Calculated properties

tetragonal Ti2AgIn (space group P4/mmm) by SevenNet-l3i5 (machine-learned potential) -> B0 104 GPa
cubic NbTa2Mo (space group F-43m) by HSE06 hybrid DFT -> B0 218 GPa